Within r2SCAN meta-GGA, CuAu3Zn8 (Fmmm) is found to have a resistivity times mean free path along worst axis of 11.7 ×10⁻¹⁶ Ω m².

Within r2SCAN meta-GGA, HfPtZn11 (C2/m) is found to have a resistivity times mean free path along worst axis of 18.9 ×10⁻¹⁶ Ω m².